Within PET-OMat-S (machine-learned potential), Zr6ZnSn [Pm-3] is found to have a bulk modulus of 94 GPa.
Within MACE-MPA-0 (machine-learned potential), Ca2HfOS3 [Immm] is found to have a bulk modulus of 83 GPa.
ScNb2B6 [P6/mmm] was studied in DFT (PBEsol), where its bulk modulus equals 271 GPa.
Rb$_2$GeCl$_2$Br$_4$ [No. 12] was studied in PET-MAD-S 1.6+D3(BJ) (machine-learned potential) (remark: doubtful), where its bulk modulus equals 17 GPa.